r2SCAN+rVV10 run on Cl2 Np1 Rb2 S2 (I4/mmm, tetragonal) finished: field gradient Vzz (Rb) = -2.28 ×10²¹ V/m², field gradient's asymmetry (Rb) = 0.02, quadrupole coupling size (Rb) = 7.35 MHz, highest NQR line (Rb) = 3.68 MHz, field gradient Vzz (S) = -1.82 ×10²¹ V/m², field gradient's asymmetry (S) = 0.03
DFT-r2SCAN run on Sc4PtGa12 (Im-3m) finished: field gradient Vzz (Sc) = 2.45 ×10²¹ V/m², field gradient's asymmetry (Sc) = 0.00, quadrupole coupling size (Sc) = 13.0 MHz, highest NQR line (Sc) = 2.79 MHz, field gradient Vzz (Pt) = 0.00 ×10²¹ V/m²